DFT results

With TASK, we obtain for Al2 Bi1 La1 O6 (#44) an electron effective mass of 0.43 m_0.
Calculations on Li6PN (P-3m1) (2 + 2 superlattice) with GGA-PBEsol yield an electron effective mass of 0.30 m_0.
Calculations on ordered Cd0.5Zn0.5S0.75Se0.25 (#156) with DFT-LDA yield an electron effective mass of 0.12 m_0.
Calculations on Hf2 O5 Sc2 Se2 (#139) with MN15-L yield an electron effective mass of 0.66 m_0.